cyclo[CH2CH2CH2CH2CH2CH2CH2CH]* + * → cyclo[CH2CH2CH2CH2CH2CH2CHCH]* + H* over Ir(100) by rev-vdW-DF2 -> breaking C-H bond distance at the TS 1.45 angstrom, abs(ν_imag) at the TS, rigid slab 764 cm^-1, q_Bader(ads) at the TS 0.06 e, ZPE difference between transition state and initial state -0.12 eV